First-principles data

An O(C) center in cubic diamond (carbon) (μ_tot(q = +2) = 0 μB, μ_tot(q = +1) = 1 μB) was studied in HISS (remark: such values missed their lab check), where its energy released on relaxing charge state +2 from the equilibrium geometry of charge state +1 to its own equals 0.43 eV, its Huang–Rhys factor on the q = +2 potential energy surface, starting from the q = +1 structure equals 9.9, its effective phonon energy at charge +2, +2/+1 configuration coordinate equals 44 meV, its energy released on relaxing charge state +1 from the equilibrium geometry of charge state +2 to its own equals 1.32 eV, its Huang–Rhys factor on the q = +1 potential energy surface, starting from the q = +2 structure equals 16 and its effective phonon energy at charge +1, +2/+1 configuration coordinate equals 83 meV.

Within r²SCAN, the S(Si)–Te(Si) center in silicon (μ_tot(q = +2) = 0 μB, μ_tot(q = +1) = 1 μB) (remark: depends on the cell's size; such values missed their lab check) is found to have an energy released on relaxing charge state +2 from the equilibrium geometry of charge state +1 to its own of 0.02 eV, a Huang–Rhys factor on the q = +2 potential energy surface, starting from the q = +1 structure of 0.80, an effective phonon energy at charge +2, +2/+1 configuration coordinate of 28 meV, an energy released on relaxing charge state +1 from the equilibrium geometry of charge state +2 to its own of 0.02 eV, a Huang–Rhys factor on the q = +1 potential energy surface, starting from the q = +2 structure of 0.75 and an effective phonon energy at charge +1, +2/+1 configuration coordinate of 27 meV.

Within HISS, Zr on Al's site in alpha-Al2O3 (R-3c) (net spin 0 μB at charge +1 and 1 μB at charge 0) (remark: such values missed their lab check) is found to have an energy released on relaxing charge state +1 from the equilibrium geometry of charge state 0 to its own of 1.23 eV, a Huang–Rhys factor on the q = +1 potential energy surface, starting from the q = 0 structure of 15, an effective phonon energy at charge +1, +1/0 configuration coordinate of 76 meV, an energy released on relaxing charge state 0 from the equilibrium geometry of charge state +1 to its own of 1.24 eV, a Huang–Rhys factor on the q = 0 potential energy surface, starting from the q = +1 structure of 15 and an effective phonon energy at charge 0, +1/0 configuration coordinate of 74 meV.

The C(Si)–Hf(Si) center in β-silicon nitride (μ_tot(q = -1) = 1 μB, μ_tot(q = -2) = 0 μB) was studied in DD-r²SCAN (remark: it has rearranged away from the named sites; such values missed their lab check), where its energy released on relaxing charge state -1 from the equilibrium geometry of charge state -2 to its own equals 3.19 eV and its energy released on relaxing charge state -2 from the equilibrium geometry of charge state -1 to its own equals 1.88 eV.

Ti on W's site in 2H-WS2 (P63/mmc) (net spin 1 μB at charge -1 and 0 μB at charge -2) was studied in HSE (remark: an unsure charge correction; such values missed their lab check), where its energy released on relaxing charge state -1 from the equilibrium geometry of charge state -2 to its own equals 0.02 eV, its Huang–Rhys factor on the q = -1 potential energy surface, starting from the q = -2 structure equals 0.92, its effective phonon energy at charge -1, -1/-2 configuration coordinate equals 22 meV, its energy released on relaxing charge state -2 from the equilibrium geometry of charge state -1 to its own equals 0.02 eV, its Huang–Rhys factor on the q = -2 potential energy surface, starting from the q = -1 structure equals 0.94 and its effective phonon energy at charge -2, -1/-2 configuration coordinate equals 23 meV.

A Pd(Ga) center in gallium(III) arsenide (μ_tot(q = 0) = 3 μB, μ_tot(q = -1) = 2 μB) was studied in r²SCAN (remark: the spin is unsure; such values missed their lab check), where its energy released on relaxing charge state 0 from the equilibrium geometry of charge state -1 to its own equals 0.12 eV, its Huang–Rhys factor on the q = 0 potential energy surface, starting from the q = -1 structure equals 9.6, its effective phonon energy at charge 0, 0/-1 configuration coordinate equals 12 meV, its energy released on relaxing charge state -1 from the equilibrium geometry of charge state 0 to its own equals 0.13 eV, its Huang–Rhys factor on the q = -1 potential energy surface, starting from the q = 0 structure equals 9.7 and its effective phonon energy at charge -1, 0/-1 configuration coordinate equals 12 meV.

As on Ga's site in beta-Ga2O3 (C2/m) (on the Ga site with 4 O neighbours at a mean 1.84 Å, net spin 0 μB at charge +2 and 1 μB at charge +1) was studied in HSE (remark: one charge is never the lowest (negative U); from an extrapolated curve; such values missed their lab check), where its energy released on relaxing charge state +1 from the equilibrium geometry of charge state +2 to its own equals 1.70 eV and its Huang–Rhys factor on the q = +1 potential energy surface, starting from the q = +2 structure equals 37.

Interstitial O in monoclinic ZrO2 (P21/c) (net spin 1 μB at charge -1 and 0 μB at charge -2) was studied in DD-r²SCAN (remark: one charge is never the lowest (negative U); such values missed their lab check), where its energy released on relaxing charge state -1 from the equilibrium geometry of charge state -2 to its own equals 1.59 eV, its Huang–Rhys factor on the q = -1 potential energy surface, starting from the q = -2 structure equals 46, its effective phonon energy at charge -1, -1/-2 configuration coordinate equals 31 meV, its energy released on relaxing charge state -2 from the equilibrium geometry of charge state -1 to its own equals 1.91 eV, its Huang–Rhys factor on the q = -2 potential energy surface, starting from the q = -1 structure equals 52 and its effective phonon energy at charge -2, -1/-2 configuration coordinate equals 33 meV.

Within HSE, Re on Ti's site in rutile TiO2 (P42/mnm) (net spin 3 μB at charge 0 and 4 μB at charge -1) (remark: the spin is unsure; depends on the cell's size; such values missed their lab check) is found to have an energy released on relaxing charge state 0 from the equilibrium geometry of charge state -1 to its own of 0.89 eV, a Huang–Rhys factor on the q = 0 potential energy surface, starting from the q = -1 structure of 18, an effective phonon energy at charge 0, 0/-1 configuration coordinate of 41 meV and an effective phonon energy at charge -1, 0/-1 configuration coordinate of 38 meV.

The B(Ga)–Li(Ga) center in gallium(III) nitride (μ_tot(q = -1) = 1 μB, μ_tot(q = -2) = 0 μB) was studied in HISS (remark: such values missed their lab check), where its energy released on relaxing charge state -1 from the equilibrium geometry of charge state -2 to its own equals 0.92 eV, its Huang–Rhys factor on the q = -1 potential energy surface, starting from the q = -2 structure equals 19, its effective phonon energy at charge -1, -1/-2 configuration coordinate equals 44 meV, its energy released on relaxing charge state -2 from the equilibrium geometry of charge state -1 to its own equals 0.96 eV, its Huang–Rhys factor on the q = -2 potential energy surface, starting from the q = -1 structure equals 18 and its effective phonon energy at charge -2, -1/-2 configuration coordinate equals 49 meV.

S on N's site next to a vacancy of Al in wurtzite AlN (P63mc) (net spin 2 μB at charge 0 and 1 μB at charge -1, in a metastable form at charge -1) was studied in HISS (remark: such values missed their lab check), where its energy released on relaxing charge state 0 from the equilibrium geometry of charge state -1 to its own equals 0.87 eV, its Huang–Rhys factor on the q = 0 potential energy surface, starting from the q = -1 structure equals 13, its effective phonon energy at charge 0, 0/-1 configuration coordinate equals 60 meV, its energy released on relaxing charge state -1 from the equilibrium geometry of charge state 0 to its own equals 0.89 eV, its Huang–Rhys factor on the q = -1 potential energy surface, starting from the q = 0 structure equals 13 and its effective phonon energy at charge -1, 0/-1 configuration coordinate equals 64 meV.

Within r²SCAN, S on O's site in rutile SnO2 (P42/mnm) (net spin 1 μB at charge +5 and 0 μB at charge +4) (remark: one charge is never the lowest (negative U); the same atoms are lower as another defect; it has rearranged away from the named sites; an unsure charge correction; one charge would lose its carrier to a band; from an extrapolated curve; such values missed their lab check) is found to have an energy released on relaxing charge state +5 from the equilibrium geometry of charge state +4 to its own of 1.24 eV and a Huang–Rhys factor on the q = +5 potential energy surface, starting from the q = +4 structure of 59.

The Ba(Hf)–F(O) center in m-hafnia (oxygen site having 3 hafnium neighbours, mean distance 2.08 Å, excess of spin-up over spin-down worth 1 μB at charge 0 and 0 μB at charge -1) was studied in HISS (remark: one charge is never the lowest (negative U); such values missed their lab check), where its energy released on relaxing charge state 0 from the equilibrium geometry of charge state -1 to its own equals 1.39 eV, its Huang–Rhys factor on the q = 0 potential energy surface, starting from the q = -1 structure equals 55, its effective phonon energy at charge 0, 0/-1 configuration coordinate equals 21 meV, its energy released on relaxing charge state -1 from the equilibrium geometry of charge state 0 to its own equals 1.79 eV, its Huang–Rhys factor on the q = -1 potential energy surface, starting from the q = 0 structure equals 70 and its effective phonon energy at charge -1, 0/-1 configuration coordinate equals 23 meV.

Al on Si's site next to a vacancy of Si in 4H-SiC (P63mc) (on the hexagonal site of Si and the quasi-cubic site of Si, net spin 1 μB at charge 0 and 2 μB at charge -1, in a metastable form at charge 0) was studied in DD-r²SCAN (remark: the same atoms are lower as another defect; may be a broken-symmetry spin state; the spin is unsure; the pair isn't bound at some charges; such values missed their lab check), where its energy released on relaxing charge state 0 from the equilibrium geometry of charge state -1 to its own equals 0.25 eV, its Huang–Rhys factor on the q = 0 potential energy surface, starting from the q = -1 structure equals 4.2, its effective phonon energy at charge 0, 0/-1 configuration coordinate equals 47 meV, its energy released on relaxing charge state -1 from the equilibrium geometry of charge state 0 to its own equals 0.33 eV, its Huang–Rhys factor on the q = -1 potential energy surface, starting from the q = 0 structure equals 5.6 and its effective phonon energy at charge -1, 0/-1 configuration coordinate equals 49 meV.

An Au(Sb) center in orthorhombic antimony triselenide (4c site, 6-fold coordinated by selenium, average site–Se distance 2.95 Å) was studied in DD-RSH-CAM (remark: a charge may not be stable; unreliable, as a larger cell changes the relaxation energy greatly), where its lattice relaxation energy for electron capture by the -1 charge state equals 0.40 eV and its mean energy of the phonons coupled to electron capture by a center of charge -1 equals 12 meV.

Within HSE, a Tc(Ge) center in rutile germania (μ_tot(q = 0) = 3 μB, μ_tot(q = -1) = 2 μB) (remark: such values missed their lab check) is found to have an energy released on relaxing charge state 0 from the equilibrium geometry of charge state -1 to its own of 0.69 eV, a Huang–Rhys factor on the q = 0 potential energy surface, starting from the q = -1 structure of 8.9, an effective phonon energy at charge 0, 0/-1 configuration coordinate of 69 meV, an energy released on relaxing charge state -1 from the equilibrium geometry of charge state 0 to its own of 0.67 eV, a Huang–Rhys factor on the q = -1 potential energy surface, starting from the q = 0 structure of 8.7 and an effective phonon energy at charge -1, 0/-1 configuration coordinate of 68 meV.

Vanadium (V, which isn't a vacancy) on La's site in hexagonal La2O3 (P-3m1) (net spin 3 μB at charge -1 and 4 μB at charge -2, in a metastable form at charge -1) was studied in DD-r²SCAN (remark: it has rearranged away from the named sites; such values missed their lab check), where its energy released on relaxing charge state -1 from the equilibrium geometry of charge state -2 to its own equals 1.23 eV, its Huang–Rhys factor on the q = -1 potential energy surface, starting from the q = -2 structure equals 37, its effective phonon energy at charge -1, -1/-2 configuration coordinate equals 29 meV, its energy released on relaxing charge state -2 from the equilibrium geometry of charge state -1 to its own equals 1.11 eV, its Huang–Rhys factor on the q = -2 potential energy surface, starting from the q = -1 structure equals 32 and its effective phonon energy at charge -2, -1/-2 configuration coordinate equals 30 meV.

Within HSE, Al on Sc's site in cubic Sc2O3 (Ia-3) (on the Sc site with 6 O neighbours at a mean 2.12 Å, net spin 1 μB at charge +1 and 0 μB at charge 0, in a metastable form at charge +1) (remark: from an extrapolated curve; such values missed their lab check) is found to have an energy released on relaxing charge state +1 from the equilibrium geometry of charge state 0 to its own of 1.09 eV and a Huang–Rhys factor on the q = +1 potential energy surface, starting from the q = 0 structure of 23.

A Si(Y) center in cubic yttria (Y site, CN = 6 (O), d_avg = 2.28 Å, M = 0 μB (q = -1), 1 μB (q = -2), metastable at q = -2) was studied in HSE (remark: it has rearranged away from the named sites; such values missed their lab check), where its energy released on relaxing charge state -1 from the equilibrium geometry of charge state -2 to its own equals 1.27 eV, its Huang–Rhys factor on the q = -1 potential energy surface, starting from the q = -2 structure equals 34, its effective phonon energy at charge -1, -1/-2 configuration coordinate equals 32 meV and its effective phonon energy at charge -2, -1/-2 configuration coordinate equals 31 meV.

A Mg(Al) center in rhombohedral perovskite LAO (μ_tot(q = +1) = 2 μB, μ_tot(q = 0) = 1 μB) was studied in DD-r²SCAN (remark: from an extrapolated curve; such values missed their lab check), where its energy released on relaxing charge state +1 from the equilibrium geometry of charge state 0 to its own equals 0.88 eV and its Huang–Rhys factor on the q = +1 potential energy surface, starting from the q = 0 structure equals 24.

Within HSE, the As(Si)–C(O) center in alpha-quartz silicon dioxide (P3₂21) (μ_tot(q = +2) = 1 μB, μ_tot(q = +1) = 0 μB) (remark: it has rearranged away from the named sites; the same atoms are lower as another defect; such values missed their lab check) is found to have an energy released on relaxing charge state +2 from the equilibrium geometry of charge state +1 to its own of 1.18 eV, a Huang–Rhys factor on the q = +2 potential energy surface, starting from the q = +1 structure of 32, an effective phonon energy at charge +2, +2/+1 configuration coordinate of 30 meV, an energy released on relaxing charge state +1 from the equilibrium geometry of charge state +2 to its own of 1.50 eV, a Huang–Rhys factor on the q = +1 potential energy surface, starting from the q = +2 structure of 33 and an effective phonon energy at charge +1, +2/+1 configuration coordinate of 38 meV.

Within r²SCAN, a N(O) center in sinoite (disilicon dinitride oxide) (total spin moment of 2 μB in the +1 charge state and 1 μB in the 0 charge state, with a metastable structure in the 0 charge state) (remark: one charge would lose its carrier to a band; such values missed their lab check) is found to have an energy released on relaxing charge state 0 from the equilibrium geometry of charge state +1 to its own of 0.66 eV.

A Sn(Zn) center in zinc telluride (μ_tot(q = +2) = 0 μB, μ_tot(q = +1) = 1 μB) was studied in DD-r²SCAN (remark: such values missed their lab check), where its energy released on relaxing charge state +2 from the equilibrium geometry of charge state +1 to its own equals 0.32 eV, its Huang–Rhys factor on the q = +2 potential energy surface, starting from the q = +1 structure equals 20, its effective phonon energy at charge +2, +2/+1 configuration coordinate equals 15 meV, its energy released on relaxing charge state +1 from the equilibrium geometry of charge state +2 to its own equals 0.35 eV, its Huang–Rhys factor on the q = +1 potential energy surface, starting from the q = +2 structure equals 22 and its effective phonon energy at charge +1, +2/+1 configuration coordinate equals 15 meV.

The Al(Ge)–N(Ge) center in germanium (μ_tot(q = 0) = 0 μB, μ_tot(q = -1) = 1 μB) was studied in DD-r²SCAN (remark: one charge is never the lowest (negative U); such values missed their lab check), where its energy released on relaxing charge state 0 from the equilibrium geometry of charge state -1 to its own equals 0.49 eV, its Huang–Rhys factor on the q = 0 potential energy surface, starting from the q = -1 structure equals 21, its effective phonon energy at charge 0, 0/-1 configuration coordinate equals 23 meV and its effective phonon energy at charge -1, 0/-1 configuration coordinate equals 12 meV.

An Au(Mg) center in magnesia (μ_tot(q = +1) = 2 μB, μ_tot(q = 0) = 1 μB) was studied in DD-r²SCAN (remark: the spin is unsure; such values missed their lab check), where its energy released on relaxing charge state +1 from the equilibrium geometry of charge state 0 to its own equals 1.35 eV, its Huang–Rhys factor on the q = +1 potential energy surface, starting from the q = 0 structure equals 21, its effective phonon energy at charge +1, +1/0 configuration coordinate equals 57 meV, its energy released on relaxing charge state 0 from the equilibrium geometry of charge state +1 to its own equals 1.46 eV, its Huang–Rhys factor on the q = 0 potential energy surface, starting from the q = +1 structure equals 22 and its effective phonon energy at charge 0, +1/0 configuration coordinate equals 59 meV.

The W(Hf)–Hᵢ center in ordered Hf₀.₅Zr₀.₅O₂ (Pc) (total spin moment of 1 μB in the 0 charge state and 2 μB in the -1 charge state, with a metastable structure in the -1 charge state) was studied in DD-r²SCAN (remark: such values missed their lab check), where its energy released on relaxing charge state 0 from the equilibrium geometry of charge state -1 to its own equals 1.57 eV and its energy released on relaxing charge state -1 from the equilibrium geometry of charge state 0 to its own equals 1.60 eV.

A La(B) center in zinc-blende boron phosphide was studied in HSE (remark: not converged with the cell's size; unreliable, as a larger cell changes the relaxation energy greatly), where its lattice relaxation energy for electron capture by the +1 charge state equals 0.13 eV.

A N(B) center in h-boron nitride (P6₃/mmc) (μ_tot(q = 0) = 0 μB, μ_tot(q = -1) = 1 μB) was studied in DD-r²SCAN (remark: a lower electronic state was found; the same atoms are lower as another defect; such values missed their lab check), where its energy released on relaxing charge state 0 from the equilibrium geometry of charge state -1 to its own equals 2.54 eV.

The Cu(Zn)–Vac(O) center in zinc(II) oxide (μ_tot(q = 0) = 1 μB, μ_tot(q = -1) = 0 μB) was studied in HISS (remark: one charge is never the lowest (negative U); such values missed their lab check), where its energy released on relaxing charge state 0 from the equilibrium geometry of charge state -1 to its own equals 1.07 eV, its Huang–Rhys factor on the q = 0 potential energy surface, starting from the q = -1 structure equals 57, its effective phonon energy at charge 0, 0/-1 configuration coordinate equals 16 meV, its energy released on relaxing charge state -1 from the equilibrium geometry of charge state 0 to its own equals 1.18 eV, its Huang–Rhys factor on the q = -1 potential energy surface, starting from the q = 0 structure equals 48 and its effective phonon energy at charge -1, 0/-1 configuration coordinate equals 22 meV.

N on O's site next to interstitial H in bixbyite In2O3 (Ia-3) (net spin 1 μB at charge +3 and 0 μB at charge +2, in a metastable form at charge +2) was studied in HISS (remark: it has rearranged away from the named sites; one charge is never the lowest (negative U); the pair isn't bound at some charges; such values missed their lab check), where its energy released on relaxing charge state +3 from the equilibrium geometry of charge state +2 to its own equals 1.45 eV, its Huang–Rhys factor on the q = +3 potential energy surface, starting from the q = +2 structure equals 51, its effective phonon energy at charge +3, +3/+2 configuration coordinate equals 26 meV, its energy released on relaxing charge state +2 from the equilibrium geometry of charge state +3 to its own equals 1.63 eV, its Huang–Rhys factor on the q = +2 potential energy surface, starting from the q = +3 structure equals 49 and its effective phonon energy at charge +2, +3/+2 configuration coordinate equals 31 meV.

A P(Si) center in zirconium orthosilicate (I4₁/amd) (μ_tot(q = +1) = 0 μB, μ_tot(q = 0) = 1 μB) was studied in HSE (remark: one charge is never the lowest (negative U); from an extrapolated curve; such values missed their lab check), where its energy released on relaxing charge state 0 from the equilibrium geometry of charge state +1 to its own equals 0.74 eV and its Huang–Rhys factor on the q = 0 potential energy surface, starting from the q = +1 structure equals 12.

Within DD-RSH-CAM, a Taᵢ center in alpha-stannous oxide (remark: an unsure finite-size correction; a lower state may be missing; a charge may not be stable; unreliable, as a larger cell changes the relaxation energy greatly; this method missed its lab check on levels) is found to have a Franck-Condon shift d_FC for capture of a hole by a center of charge +1 of 0.37 eV.